First-principles data

HCOOH adsorbed on NH₂/NH₃-terminated AlN(0001), 3 NH₂ and 1 NH₃ per 4 top Al atoms, coverage 1.00 × 10¹⁴ cm⁻², molecular state | RPBE-D3//r2SCAN+rVV10 (remark: not checked against measurements; the slab has an unscreened polarization field; at best metastable, as a reacted form is lower in r2SCAN+rVV10) | adsorption energy (negative if bound): -0.57 eV
diamond cubic silicon, interstitial Mg | DD-RSH-CAM (remark: a lower state may be missing; a less sure level; may be too deep; this method missed its lab check) | transition level above valence band (+2/+1): 0.68 eV | transition level below conduction band (+2/+1): 0.41 eV; vs measured: Si (Fd-3m): defect level below the conduction band = 107 meV (for Mg, interstitial double donor, first ionization (0/+)), defect level below the conduction band = 256 meV (single crystal, for Mg, interstitial double donor, singly ionized Mg+ (+/2+), optical absorption)
oxygen vacancy in low-density amorphous InGaZnO₄ (4.75 g/cm³), sample mean | r2SCAN + transition-state theory (remark: a learned potential made the glass; not checked against measurements) | log10 of the defect's diffusivity in cm²/s (at 100 °C, Fermi level at the conduction band minimum, with trapping at charge 0): -22.3 | log10 of the defect's diffusivity in cm²/s (at 200 °C, Fermi level at the conduction band minimum, with trapping at charge 0): -17.9 | log10 of the defect's diffusivity in cm²/s (at 300 °C, Fermi level at the conduction band minimum, with trapping at charge 0): -15.0 | log10 of the defect's diffusivity in cm²/s (at 400 °C, Fermi level at the conduction band minimum, with trapping at charge 0): -13.0
Au adatom on freestanding monolayer 2H-WS₂ under 4% biaxial tensile strain | rev-vdW-DF2 (remark: such values missed their lab check) | transition level above valence band (+1/0): 0.08 eV | transition level below conduction band (+1/0): 0.92 eV | transition level relative to the vacuum level (+1/0): -5.65 eV
gas-phase reaction e + In(PH₃) → In⁺ + PH₃ + 2e | CCSD(T)//ωB97X-D3(BJ) (remark: not checked against measurements) | thermochemical threshold energy at 0 K: 5.78 eV
gaseous GaMe(SMe), name: (methanethiolato)(methyl)gallium | ωB97M-V//ωB97X-D3(BJ) (remark: not checked against measurements) | vertical ionization energy: 7.38 eV | adiabatic ionization energy: 6.37 eV | vertical electron affinity: 1.13 eV | adiabatic electron affinity: 1.64 eV | anion vertical detachment energy: 1.97 eV
diamond-cubic Ge in Fd-3m, B on Ge's site next to a vacancy of Ge, at the measured lattice, charge 0, spin 1/2, about Cs symmetry, nucleus: Ge with 4 Ge at 2.45 to 2.47 Å, 2.47 Å from the atom with the most spin, mean of 2 alike | HSE06 (remark: sensitive to the k-mesh) | net spin on the atom (in its Voronoi cell): 0.047 electrons | net s spin on the atom (in its PAW sphere): 0.002 electrons | net p spin on the atom (in its PAW sphere): 0.017 electrons | net d spin on the atom (in its PAW sphere): 0.003 electrons
reaction Ru(C2H5)Cp(CO)2* → Ru(C2H4)Cp(CO)2* + H* on Ru(10-15) | harmonic transition-state theory on RPBE//rev-vdW-DF2 | log10 of the forward rate constant in s⁻¹ (200 °C): 0.7 | log10 of the forward rate constant in s⁻¹ (300 °C): 2.8 | log10 of the forward rate constant in s⁻¹ (400 °C): 4.2 | log10 of the backward rate constant in s⁻¹ (300 °C, per site at unit coverages): -8.4 | log10 of the reaction probability per collision from the gas (300 °C): -10.3